Computed values

Q: What does GGA-PBEsol give for Pb4Cd2Te5Se (space group C2/m) (-1% biaxial strain in the (001) plane)?
A: The energy relative to the unstrained cell is 1.169 meV/atom and the mean in-plane stress, positive in tension is -0.614 GPa.

Task: estimate the r2SCAN+D3(BJ) result for monoclinic AlNbO4 (space group C2/m) (+0.75% uniaxial deformation along [010]).
Answer: energy relative to the unstrained cell 0.587 meV/atom and uniaxial stress, positive in tension 2.142 GPa

Q: What does WC give for Cu2HgS4Ti (space group I-42m) (ε = +2.25% along [100], all other strain components zero)?
A: The energy relative to the unstrained cell is 3.018 meV/atom and the uniaxial stress, positive in tension is 2.114 GPa.

Task: estimate the rVV10 result for C6Cl4O2 (space group P2_1/c) (under biaxial strain of +0.75% in the (001) plane).
Answer: energy relative to the unstrained cell 0.095 meV/atom and mean in-plane stress, positive in tension 0.124 GPa

Q: What does GGA-PBEsol give for Ge2HfO8Ti (space group Imm2) (under biaxial strain of -0.75% in the (001) plane)?
A: The energy relative to the unstrained cell is 1.500 meV/atom and the mean in-plane stress, positive in tension is -2.764 GPa.

Task: estimate the r²SCAN result for La4NiO8 (space group Cmmm) (+1% uniaxial deformation along [001]).
Answer: energy relative to the unstrained cell 0.519 meV/atom and uniaxial stress, positive in tension 1.342 GPa

Q: What does MACE-MPA-0 (machine-learned potential) give for Co5Ge2Ni2Si2 (space group P3m1) (+1% uniaxial deformation along [11-20])?
A: The energy relative to the unstrained cell is 0.609 meV/atom and the uniaxial stress, positive in tension is 1.671 GPa.

Task: estimate the GGA-PBEsol result for Ag3F7Ge (space group R3m) (-1.5% uniaxial deformation along [11-20]).
Answer: energy relative to the unstrained cell 0.357 meV/atom and uniaxial stress, positive in tension -0.622 GPa